Computed values

We ran r2SCAN meta-GGA on AgYTe$_2$ [C2/m] and found that its mean distance from the Te site to its 5 nearest neighbours is 3.064 Å. We ran PET-MAD-S 1.6 (machine-learned potential) on VZrHfN$_3$ [P$\bar{6}$m2] and found that its lowest optical phonon at the zone centre (negative if imaginary) is 78.89 cm⁻¹. When AlN [P4$_2$/mnm] (-1.5% uniaxial strain parallel to [110]) is calculated with r2SCAN meta-GGA, the lattice constant a is 5.247 Å, the lattice constant c is 3.111 Å, the density is 3.179 g/cm³, the mean distance to the nearest neighbour is 1.859 Å, the shortest distance from N to its first shell of neighbours is 1.854 Å and the longest distance from N to its first shell of neighbours is 1.905 Å. In the lab, unstrained AlN (phase not stated) shows a density of 3.26 g/cm³ (298 K, hexagonal). When Sr4PbO5 [I4] is calculated with DFT (PBEsol), the calculated smallest direct gap is 2.961 eV. We ran DFT (PBEsol) on Ga2PSb [C2/m] and found that its lattice constant a is 6.338 Å, its lattice constant b is 3.679 Å, its lattice constant c is 7.108 Å, its density is 6.159 g/cm³, its mean distance to the nearest neighbour is 2.618 Å and its β of the conventional cell is 108.1 °. We ran PBEsol+D3(BJ) on In$_2$BiGaS$_6$ [Cm] and found that its volume is 22.4 Å³ per atom. We ran MACE-MPA-0 (machine-learned potential) on n = 3 Ruddlesden–Popper Ti$_3$Sr$_4$O$_{10}$ (-1.6% equibiaxial strain in (110)) and found that its energy relative to the unstrained cell is 6.398 meV/atom and its mean in-plane stress, positive in tension is -5.067 GPa. When WCu5 [P-62m] is calculated with DFT-LDA, the density of states within about 0.2 eV of the Fermi level is 0.395 states/eV per atom. We ran optPBE-vdW on AuKGe$_2$ [P4/mmm] (remark: without LO-TO splitting) and found that its top optical phonon is 405 cm⁻¹. We ran HSE06 hybrid DFT on CdZn4O5 [I4/mmm] (on the lattice of MgZn4O5) and found that its calculated band gap is 1.66 eV. We ran r2SCAN meta-GGA on Zr3TiN2 [Amm2] and found that its volume is 15.2 Å³ per atom. When InLaF$_6$ [Fm$\bar{3}$m] ((001) biaxial strain, ε$_∥$ = +2%, ε$_⊥$ = 0) is calculated with r2SCAN meta-GGA, the lowest optical phonon at the zone centre (negative if imaginary) is 56.57 cm⁻¹, the mean electronic relative permittivity is 1.949, the long-wavelength refractive index (mean over directions) is 1.396 and the birefringence (extraordinary less ordinary index) is 0.000. We ran MACE-MPA-0 (machine-learned potential) on Fe3CoMn2 [P4/mmm] (remark: without LO-TO splitting) and found that its top optical phonon is 230 cm⁻¹. We ran r2SCAN meta-GGA on ZrAsSe [Immm] and found that its density of states within about 0.2 eV of the Fermi level is 0.165 states/eV per atom. We ran B1WC on Al2PSb [R3m] (at 4 GPa) and found that its calculated smallest direct gap is 1.450 eV. When SnHfScN [P$\bar{6}$m2] is calculated with SevenNet-0 (machine-learned potential), the energy of formation is -1.21 eV per atom. We ran r²SCAN+SOC on Ag$_4$V$_3$ [P6/mmm] (at the lattice parameters of V$_3$Pd$_4$) and found that its calculated band gap is 0.00 eV. When LiHg2TlSe2S2 [C2] is calculated with DFT (PBEsol) (remark: without LO-TO splitting), the top optical phonon is 383 cm⁻¹. When Mg4VSbAs6 [Cm] is calculated with WC, the calculated band gap is 0.00 eV. When Ca3GaO [Pm-3m] is calculated with DFT (PBEsol), the energy of formation is -1.42 eV per atom. We ran r²SCAN+rVV10 on NiCo$_2$Au$_3$O$_6$ [C2/m] (remark: not the ground state) and found that its calculated band gap is 0.00 eV. We ran BLYP on Pd$_2$Mn [C2/m] (remark: not the ground state) and found that its net moment is 1.51 μB per atom. When BaYTe2F [P4/mmm, #123] is calculated with HSE06 hybrid DFT, the mean electron mass is 0.27 electron masses. We ran PET-OMat-S (machine-learned potential) on CuRu [P4mm] and found that its elastic constant C44 is 125.0 GPa, its Poisson's ratio (Hill average) is 0.305, its longitudinal speed of sound in a polycrystal is 5.386 km/s, its transverse speed of sound in a polycrystal is 2.850 km/s and its elastic Debye temperature is 403.1 K.